[DFT (PBE)] monoclinic ZrGe₂SiO₈ [#5] (remark: doubtful): reciprocal of the direction-averaged inverse hole effective mass = 4.493 m_e